Calculated properties

CrTeS (space group P3m1), at T = 300 K by r2SCAN+rVV10 => median vg (heat carriers, highest-κ direction) 1.6 km s⁻¹, median relaxation time τ of the heat carriers in the direction of maximum thermal conductivity 12 ps